Within GGA-PBEsol, an arsenic substitutional on indium in Ni₃In in Pm3̄m, no. 221 (1 in every 8 substituted) is found to have a DOS near EF (about ±0.4 eV) of 1.109 states/eV per atom, a spin polarization near EF of -20.62 %, a total spin magnetic moment of the cell of 4.269 μ_B and a highest spin moment of any atom of 0.200 μ_B. A (112̄0)-oriented surface of CsRbAuCl in R3m, no. 160 (14.4 Å thick) was studied in r²SCAN+D3(BJ), where its surface formation energy equals 0.27 J m⁻². Within MACE-MPA-0 (machine-learned potential), Pt₆Ni₅P in Immm, no. 71 is found to have an arithmetic mean of the Voigt and Reuss shear moduli of 61.07 GPa, a Young's modulus (Voigt–Reuss–Hill average) of 167.1 GPa, a VRH Poisson's ratio of 0.368, an isotropic aggregate VP of 4.361 km/s, a polycrystalline shear wave velocity of 1.991 km/s and an elastic-constant Debye temperature TD of 281.1 K. A lead substitutional on tantalum in TaPd₂ in Immm, no. 71 (1 in every 9 substituted) was studied in LDA, where its DOS near EF (about ±0.4 eV) equals 0.605 states/eV per atom.